Computed values

PET-OMAD-S (machine-learned potential) run on stannite Cu2CdSnS4 (I-42m), +2.4% uniaxial strain along [001] (remark: without LO-TO splitting) finished: highest phonon wavenumber at q = 0 (without LO–TO splitting) = 331 1/cm
HSE06+D3 run on orthorhombic SiH3Br (Cmc2_1, No. 36), at a pressure of 4 GPa (remark: without LO-TO splitting) finished: highest phonon wavenumber at q = 0 (without LO–TO splitting) = 2361 1/cm
HSE run on trigonal Co2AlSi2 (P-3m1, No. 164), +2% (0001) biaxial strain (remark: without LO-TO splitting) finished: highest phonon wavenumber at q = 0 (without LO–TO splitting) = 449 1/cm
PET-OMat-S (machine-learned potential) run on monoclinic Ta2CrMn2Fe (C2/m, No. 12) (remark: without LO-TO splitting) finished: highest phonon wavenumber at q = 0 (without LO–TO splitting) = 333 1/cm
GGA-PBEsol run on Na2YBiSe4 (P2/m) (remark: without LO-TO splitting) finished: highest phonon wavenumber at q = 0 (without LO–TO splitting) = 199 1/cm
BEEF-vdW run on cubic Ba2HfPdO6 (Fm-3m, No. 225) (remark: without LO-TO splitting) finished: highest phonon wavenumber at q = 0 (without LO–TO splitting) = 715 1/cm
r²SCAN run on orthorhombic ordered Ba0.5Ca0.5BiO2I (Amm2, No. 38) (remark: without LO-TO splitting) finished: highest phonon wavenumber at q = 0 (without LO–TO splitting) = 536 1/cm
DFT-LDA run on tetragonal V2Sn (I4/mmm, No. 139), at a pressure of 3 GPa (remark: without LO-TO splitting) finished: highest phonon wavenumber at q = 0 (without LO–TO splitting) = 299 1/cm
HSE run on monoclinic Lu2Ti2O7 (C2/m, No. 12), uniaxially strained by -3% along [001] (remark: without LO-TO splitting) finished: highest phonon wavenumber at q = 0 (without LO–TO splitting) = 882 1/cm
CHGNet 0.3.0 (machine-learned potential) run on CdHg2Mn2O5 (R3m) (remark: without LO-TO splitting) finished: highest phonon wavenumber at q = 0 (without LO–TO splitting) = 408 1/cm
GGA-PBEsol run on orthorhombic ZrNb2 (Cmcm, No. 63) (remark: without LO-TO splitting) finished: highest phonon wavenumber at q = 0 (without LO–TO splitting) = 201 1/cm
r²SCAN run on orthorhombic CoGe2 (Pnnm, No. 58), at the lattice parameters of IrGe2 (remark: without LO-TO splitting) finished: highest phonon wavenumber at q = 0 (without LO–TO splitting) = 297 1/cm
GGA-PBEsol run on tetragonal Mg8In (I4/mmm, No. 139) (remark: without LO-TO splitting) finished: highest phonon wavenumber at q = 0 (without LO–TO splitting) = 224 1/cm
r²SCAN run on Sr8RuRh3 (Pm-3m) (remark: without LO-TO splitting) finished: highest phonon wavenumber at q = 0 (without LO–TO splitting) = 145 1/cm
GGA-PBEsol run on β-ZrMo2O8, uniaxially strained by -1.6% along [010] (remark: without LO-TO splitting) finished: highest phonon wavenumber at q = 0 (without LO–TO splitting) = 1000 1/cm
GGA-PBEsol run on tetragonal ScTi3Ag4 (I4mm, No. 107), at the lattice parameters of Zr3ScAg4 (remark: without LO-TO splitting) finished: highest phonon wavenumber at q = 0 (without LO–TO splitting) = 234 1/cm